orthorhombic NiSi (No. 62), -1% (010) biaxial strain by DFT (LDA) (remark: doubtful: the k-mesh, or the interpolation on it, may be too coarse) => density of states within about 0.2 eV of the Fermi level 0.240 states/eV per atom
monoclinic Pb3Zr2SnO9 (No. 8) by SCAN (remark: doubtful: it includes the strain energy of another functional's geometry) => energy of formation -2.37 eV per atom
orthorhombic ZrW2N3 (No. 71) by DFT-PBEsol => density of states within about 0.2 eV of the Fermi level 0.444 states/eV per atom
wurtzite InSb by DFT-r2SCAN => shear modulus (Hill average) 21.98 GPa, Young's modulus (Hill average) 56.37 GPa, elastic constant C11 75.46 GPa, elastic constant C12 31.07 GPa, elastic constant C13 21.85 GPa, elastic constant C33 87.94 GPa [expt.: InSb (zincblende, F-43m): shear modulus = 24.2 GPa (isotropic polycrystal average), Young's modulus = 61.9 GPa (isotropic polycrystal average)]
SrSn2 (P4332) by DFT-r2SCAN => density of states within about 0.4 eV of the Fermi level 0.182 states/eV per atom
rhombohedral PbSi7 (No. 160) by DFT-PBEsol => volume 22.0 Å³ per atom
trigonal Al3PAs2 (No. 156), +0.5% (0001) biaxial strain by SevenNet-l3i5 (machine-learned potential) => energy relative to the unstrained cell 0.536 meV/atom, mean in-plane stress, positive in tension 0.758 GPa
monoclinic TaWMo2N2 (No. 11) by DFT-r2SCAN => density of states within about 0.4 eV of the Fermi level 0.311 states/eV per atom
trigonal Si2CGe (No. 156), at a pressure of 2 GPa by DFT-PBEsol => change in volume -1.943 %
tetragonal HfVO4 (No. 115) by PET-OMat-S (machine-learned potential) => lowest optical phonon at the zone centre (negative if imaginary) -69.65 cm⁻¹
orthorhombic Ti2NbVO8 (No. 71), -2.4% (010) biaxial strain by PBE+rVV10L => net moment 0.17 μB per atom
CuAl3 (P4/mmm) by DFT-PBEsol => bulk modulus 98 GPa
cubic Li2InMg (No. 225), at a pressure of 2 GPa by DFT (LDA) => density of states within about 0.2 eV of the Fermi level 0.276 states/eV per atom, shear modulus (Hill average) 32.46 GPa, Young's modulus (Hill average) 79.18 GPa, elastic constant C11 66.11 GPa, elastic constant C12 37.56 GPa, elastic constant C44 55.71 GPa
C11b Cr2Al (I4/mmm), +2% uniaxial strain along [110], other dimensions held by DFT-PBE => mean distance to the nearest neighbour 2.460 Å, shortest distance from Cr to its first shell of neighbours 2.375 Å, longest distance from Cr to its first shell of neighbours 2.412 Å
InSbTe3, 2D slab, in-plane εxx = εyy = +1.5% by DFT-PBE (remark: doubtful) => electron affinity 4.61 eV
rocksalt VN by DFT-PBEsol => density of states within about 0.2 eV of the Fermi level 0.815 states/eV per atom, mean Fermi velocity 4.594 10⁵ m/s